First-principles data

HSE06+D3(BJ)//r²SCAN+rVV10 predicts that Ir_2 on Si(100)-(2×1) fully terminated by H at one H per dimer atom (best structure found, including reacted configurations) (remark: the same calculation in r2SCAN+rVV10 missed its lab check; it reacts with the surface, and a lower structure may well be missing) has a binding energy per atom relative to free atoms (positive = bound) of 5.58 eV.